Crystal  Functional  Remark  Result
hexagonal C(0001) grown on monoclinic As2S3(010)  r2SCAN+rVV10  this method failed a lab check: work of separation  interfacial work of separation 0.276 J/m²
fcc Al(111) grown on rhombohedral Ti2O3(0001), coincidence cell 3  r2SCAN+rVV10  -  shortest nearest-neighbour distance across the interface 2.86 Å
P63/mmc Ru(10-10) on F-43m AlSb(110)  r2SCAN+rVV10  this method failed a lab check: work of separation  interfacial work of separation 2.83 J/m²
tetragonal AgGaSe2(103) grown on chalcopyrite CuAlTe2(103)  r2SCAN+rVV10  -  interfacial work of separation 1.32 J/m²; shortest nearest-neighbour distance across the interface 2.39 Å; interface dipole potential -0.181 eV
fcc Au(111) grown on rhombohedral MgCN2(11-20), coincidence cell 2  r2SCAN+rVV10  -  shortest nearest-neighbour distance across the interface 2.43 Å; interface dipole potential 0.866 eV
AlP(001)/PtSi interface  r2SCAN with HSE06 band edges  this method failed a lab check: a barrier's change between two contacts on one III–V crystal; this method failed a lab check: a barrier's change between two nitrides or other such compounds on Si or Ge  Schottky barrier height for electrons 0.926 eV; Schottky barrier height for holes 1.33 eV
monoclinic NbTe2(20-1) grown on rhombohedral RbNdO2(0001)  r2SCAN+rVV10  -  shortest nearest-neighbour distance across the interface 3.75 Å; interface dipole potential 3.24 eV
cubic HfO2(110) grown on cubic CoCr2O4(110)  r2SCAN+rVV10  -  interfacial work of separation 2.48 J/m²; shortest nearest-neighbour distance across the interface 1.95 Å; interface dipole potential -1.62 eV
I-42d CuAlS2(110) on Pn-3m Cu2O(110)  r2SCAN+rVV10 with HSE06 band edges  -  VBO (film − the substrate) 0.0293 eV; CBO (film − the substrate) 1.21 eV
Fd-3m Si(111) on P-1 Bi4O7(010)  r2SCAN+rVV10 with HSE06 band edges  -  VBO (film − the substrate) 0.498 eV; CBO (film − the substrate) -0.477 eV
ML WS2 contacted by Nb(100)  r2SCAN+rVV10  the sheet didn't stay whole  unrelaxed work of separation W_sep 2.39 J/m²; interfacial spacing 2.18 Å; contact work function 3.65 eV; vacuum-level shift ΔE_vac upon sheet adsorption 0.853 eV
ZrS2 on Mo0.25W0.75Se2  r2SCAN+rVV10 with HSE06 band edges  this method failed a lab check: barrier for holes  VBO (bottom layer − the top layer) 1.58 eV